* wurtzite ZnO (P63mc), neutral Zn vacancy, 36-atom cell: PBE (remark: doubtful: the moment doesn't fit the electron count, so bands are partly filled on this k-mesh) total spin magnetic moment of the cell 1.829 μ_B, maximum local spin moment 0.250 μ_B
* (100)-oriented ScLaSb surface (I4/mmm), thickness t = 9.0 Å: PBEsol electron work function 3.27 eV
* (001)-oriented B1 thorium monoantimonide surface, thickness t = 12.6 Å: r²SCAN+rVV10 surface energy σ 0.82 J m⁻²
* W4SeTe7 (P3m1), neutral W vacancy (site 4 of 4), 36-atom cell, from the pure elements: SevenNet-l3i5 (machine-learned potential) (remark: doubtful: it includes the strain energy of another functional's geometry) energy of formation 1.89 eV
* Ti2CN (Pmmn), (100) surface, 9.0 Å film: LDA (remark: doubtful: it includes the strain energy of another functional's geometry) surface energy σ 3.74 J m⁻²
* TiCo3N (Pm-3m): PBEsol mean atomic volume 10.3 Å³/atom
* TiPBr (P3m1): rVV10 mean atomic volume 22.5 Å³/atom
* SiC3 (P-4m2): LDA mean atomic volume 7.7 Å³/atom